According to r²SCAN+D3(BJ)-ATM, SrMgAsO4F [C2/c] has a mean electron effective mass of 0.47 electron masses.
According to AM05, Si6GeC5 [P31m, trigonal] has a calculated band gap of 1.41 eV.
According to r2SCAN, AlGaTe2 [Pnma, orthorhombic] has a hole mass (harmonic mean over directions) of 0.869 m_e.
According to PET-OMat-S (machine-learned potential), Al3Pt4La [R-3m, rhombohedral] (under biaxial strain of +2.25% in the (11-20) plane, other dimensions fixed) has an energy relative to the unstrained cell of 14.95 meV/atom and a mean in-plane stress, positive in tension of 5.608 GPa.
At the PBEsol level, Al2RhTi [P4/mmm, tetragonal] shows an elastic constant C13 of 123.2 GPa, an elastic constant C33 of 180.5 GPa, an elastic constant C44 of 120.6 GPa, a Poisson's ratio (Hill average) of 0.270, a longitudinal speed of sound in a polycrystal of 6.649 km/s and a transverse speed of sound in a polycrystal of 3.731 km/s.
At the PBEsol level, Co2Al5 [C2/m] shows an electron-phonon coupling constant λ of 0.287 and an electrons' mean free path at 300 K of 7.573 nm.
At the WC level, Li2PtCa [P4/mmm, tetragonal] (remark: doubtful) shows a mean Fermi velocity of 5.066 10⁵ m/s.
At the TPSS level, Al3Rh [Pm-3n, cubic] shows a density of states within about 0.2 eV of the Fermi level of 0.172 states/eV per atom and an energy relative to the P63/mmc structure of 18.63 meV/atom.
According to PBEsol+SOC, TaNbCo10 [C2/m] has a density of states within about 0.4 eV of the Fermi level of 1.130 states/eV per atom, a largest spin moment on one atom of 1.321 μB and a largest orbital moment on one atom, in size of 0.063 μB.
At the PBEsol level, Mg2SSe [P-4m2, tetragonal] shows a volume of 24.7 Å³ per atom.
According to vdW-DF3-opt1, Ba2ZnSeO6 [Fm-3m] (+2.4% biaxial strain in the (001) plane, other dimensions held) has a lowest optical phonon at the zone centre (negative if imaginary) of 69.97 cm⁻¹.
According to PBE0, AuInSSe [I212121] (remark: doubtful: this method may have relaxed the cell to another structure than the given one) has a volume of 25.9 Å³ per atom.
At the r2SCAN level, InAlSiS [Cc, monoclinic] shows a static dielectric constant of 13.4.
According to HSE06, CdZn2BeTe4 [P-42m, tetragonal] has a calculated smallest direct gap of 2.245 eV and a hole mass (harmonic mean over directions) of 0.279 m_e.
According to PBEsol+DMFT, Pd8SnGe [C2/m] has a calculated band gap of 0.00 eV.
According to r²SCAN+D3(BJ), Al4Si4As3P [Cm, monoclinic] has a hole mass (harmonic mean over directions) of 0.264 m_e and an energy of mixing from AlSiP and AlSiAs in the P3m1 structure of 0.441 meV/atom.
At the PET-MAD-S 1.6 (machine-learned potential) level, In4Ag3ZnZr4 [Imm2, orthorhombic] shows a shear modulus (Hill average) of 44.67 GPa, a Young's modulus (Hill average) of 114.8 GPa, a highest zone-centre vibration of the computed cell of 199.2 cm⁻¹, an energy of mixing from ZrAgIn and ZrZnIn in the P63/mmc structure of 6.716 meV/atom, a Poisson's ratio (Hill average) of 0.285 and a longitudinal speed of sound in a polycrystal of 4.222 km/s.
According to PBEsol, AlNi4Co2Ge5 [I4/mmm, tetragonal] has a bulk modulus of 165 GPa.
At the PBEsol level, TaLaCa2Se6 [R-3, rhombohedral] shows a lowest optical phonon at the zone centre (negative if imaginary) of 37.51 cm⁻¹.
According to rVV10, Nb2Ti2SeS [Imma, orthorhombic] has a density of states within about 0.4 eV of the Fermi level of 0.670 states/eV per atom.
According to PBEsol, In2Co2LaB [P4/mmm, tetragonal] has a density of states within about 0.2 eV of the Fermi level of 0.591 states/eV per atom, a spin polarisation near the Fermi level of 23.08 % and a largest spin moment on one atom of 0.660 μB.
At the LDA level, In2NAs [P3m1] (+1.5% biaxial strain in the (10-10) plane) shows a density of states within about 0.2 eV of the Fermi level of 0.200 states/eV per atom, a mean Fermi velocity of 3.510 10⁵ m/s, an energy relative to the unstrained cell of 3.980 meV/atom and a mean in-plane stress, positive in tension of 1.935 GPa.
According to r2SCAN, PtRh2Mo3 [P4/mmm, tetragonal] (in the V3Rh2Pt lattice) has a mean distance to the nearest neighbour of 2.646 Å and a mean distance from the Mo site to its 12 nearest neighbours of 2.680 Å.
According to HSE06, AlB3P2As2 [Cmm2] has a bulk modulus of 129 GPa.
According to HSE06, W2CrCN2 [C2, monoclinic] (at 5 gigapascals) has a calculated band gap of 0.00 eV.
At the PET-OMat-S (machine-learned potential) level, Ti2GeC MAX phase [P63/mmc, hexagonal] shows a formation energy of -0.84 eV per atom.
According to HSE03, VNbTa2S8 [Pmm2, orthorhombic] has a net magnetic moment of 0.14 μB per atom.
According to PBEsol, GaAl2B6 [R-3m, rhombohedral] (remark: without LO-TO splitting) has a highest zone-center phonon frequency of 953 cm⁻¹.
At the LDA level, Au2CaSe2 [P-3m1, trigonal] shows a lowest optical phonon at the zone centre (negative if imaginary) of -64.03 cm⁻¹.
According to HISS, MnCuYGe2 [I-4m2, tetragonal] has a density of states within about 0.2 eV of the Fermi level of 0.303 states/eV per atom, a spin polarisation near the Fermi level of -49.37 %, a shear modulus (Hill average) of 52.84 GPa, a Young's modulus (Hill average) of 132.7 GPa, an elastic constant C11 of 164.0 GPa and an elastic constant C12 of 44.23 GPa.
According to PBEsol, Mg2IrAl3 [R-3m] has a lowest optical phonon at the zone centre (negative if imaginary) of 87.72 cm⁻¹, a resistivity from phonons at 300 K (in the basal plane) of 25.36 μΩ cm, a resistivity from phonons at 300 K (along c) of 19.45 μΩ cm, an electron-phonon coupling constant λ of 0.448 and an electrons' mean free path at 300 K of 8.360 nm.
According to HSE06, AlCo2Ge2 [P-3m1, trigonal] (+2% (0001) biaxial strain) has a density of states within about 0.2 eV of the Fermi level of 0.253 states/eV per atom, an energy relative to the unstrained cell of 7.255 meV/atom and a mean in-plane stress, positive in tension of 4.501 GPa.